Computed values

| Crystal | Space group | Method | Remark | Effective mass of electrons [m_0] |
|---|---|---|---|---|
| rhombohedral GaN₂Y | R3m, rhombohedral | DFT (PBEsol) | - | 0.18 |
| monoclinic HgLi₂SeSnTe₃ | Cm, monoclinic | DFT (PBEsol) | doubtful | 0.17 |
| orthorhombic AlBIn₂N₃P | Amm2, orthorhombic | AM05 | doubtful: the gap is so narrow that the bands may be inverted | 0.12 |
| tetragonal BiGaO₂S | P4mm, tetragonal | r2SCAN meta-GGA | - | 0.32 |